Computed values

According to r2SCAN, the 119Sn Mössbauer spectrum of Sr₂MnSnO₆ (P4/mmm) has an isomer shift against CaSnO3 or SnO2 (Sn) of -0.11 mm/s, a quadrupole splitting (Sn) of -0.95 mm/s, a field gradient Vzz (Sn) of 11.4 ×10²¹ V/m² and a field gradient's asymmetry (Sn) of 0.00.
At the r2SCAN level, the 119Sn Mössbauer spectrum of SrZn₃Sn₃ (R3̄m) shows an isomer shift against CaSnO3 or SnO2 (Sn) of 2.38 mm/s, a quadrupole splitting (Sn) of -1.42 mm/s, a field gradient Vzz (Sn) of 16.2 ×10²¹ V/m² and a field gradient's asymmetry (Sn) of 0.60.
At the r2SCAN level, the 119Sn Mössbauer spectrum of SrNi₂Sn₂ (Fddd) shows an isomer shift against CaSnO3 or SnO2 (Sn) of 1.88 mm/s, a quadrupole splitting (Sn) of -1.82 mm/s, a field gradient Vzz (Sn) of 21.7 ×10²¹ V/m² and a field gradient's asymmetry (Sn) of 0.28.
At the r2SCAN level, the 119Sn Mössbauer spectrum of Ag₅SnSe₅ (C2/m) shows an isomer shift against CaSnO3 or SnO2 (Sn) of 2.26 mm/s, a quadrupole splitting (Sn) of 0.67 mm/s, a field gradient Vzz (Sn) of -7.19 ×10²¹ V/m² and a field gradient's asymmetry (Sn) of 0.87.
According to r2SCAN, the 119Sn Mössbauer spectrum of ZrFe₄Sn (F4̄3m) has an isomer shift against CaSnO3 or SnO2 (Sn) of 1.35 mm/s and a quadrupole splitting (Sn) of 0.00 mm/s.
According to r2SCAN+rVV10, the 119Sn Mössbauer spectrum of SnBi₂Se (P2₁/m) has an isomer shift against CaSnO3 or SnO2 (Sn) of 3.38 mm/s, a quadrupole splitting (Sn) of 1.19 mm/s, a field gradient Vzz (Sn) of -14.3 ×10²¹ V/m² and a field gradient's asymmetry (Sn) of 0.04.
At the r2SCAN level, the 119Sn Mössbauer spectrum of BaPtSn₂ (Cmcm) shows an isomer shift against CaSnO3 or SnO2 (Sn) of 2.04 mm/s, a quadrupole splitting (Sn) of -0.59 mm/s, a field gradient Vzz (Sn) of 7.01 ×10²¹ V/m² and a field gradient's asymmetry (Sn) of 0.29.
At the r2SCAN level, the 119Sn Mössbauer spectrum of Y₃Ni₄Sn₂ (C2/m) shows an isomer shift against CaSnO3 or SnO2 (Sn) of 1.51 mm/s, a quadrupole splitting (Sn) of -0.77 mm/s, a field gradient Vzz (Sn) of 9.10 ×10²¹ V/m² and a field gradient's asymmetry (Sn) of 0.32.
At the r2SCAN+rVV10 level, the 119Sn Mössbauer spectrum of Tl3YSn2Se6 (C2/m) shows an isomer shift against CaSnO3 or SnO2 (Sn) of 2.69 mm/s, a quadrupole splitting (Sn) of -0.02 mm/s, a field gradient Vzz (Sn) of 0.199 ×10²¹ V/m² and a field gradient's asymmetry (Sn) of 0.24.
At the r2SCAN level, the 119Sn Mössbauer spectrum of MgAg₆Sn (P4/mmm) shows an isomer shift against CaSnO3 or SnO2 (Sn) of 1.96 mm/s, a quadrupole splitting (Sn) of 0.10 mm/s, a field gradient Vzz (Sn) of -1.19 ×10²¹ V/m² and a field gradient's asymmetry (Sn) of 0.00.
At the r2SCAN level, the 119Sn Mössbauer spectrum of Zr₅SnSb₃ (P6₃/mcm) shows an isomer shift against CaSnO3 or SnO2 (Sn) of 1.87 mm/s, a quadrupole splitting (Sn) of -1.46 mm/s, a field gradient Vzz (Sn) of 17.6 ×10²¹ V/m² and a field gradient's asymmetry (Sn) of 0.00.
According to r2SCAN, the 119Sn Mössbauer spectrum of Sr₄SnP (P4/mmm) has an isomer shift against CaSnO3 or SnO2 (Sn) of 1.79 mm/s and a quadrupole splitting (Sn) of -0.09 mm/s.